Computed values

According to DFT-r2SCAN, ordered Zr0.25Ti0.75O2 (Cm) (at 5 GPa) has a volume of 12.3 Å³ per atom.